One Ar atom in low-density amorphous form of SiO2 was studied in r²SCAN on r²SCAN+rVV10 geometries (remark: not checked against measurements; the glass is a bond-switching model; in some cells the top is approximate, as no saddle converged), where its barrier to permeation (highest point of the easiest path through the glass, relative to the free gas, median over 5 cells) equals 0.19 eV and its barrier to diffusion (highest point of the easiest path through the glass, relative to the lowest site, median over 5 cells) equals 0.29 eV.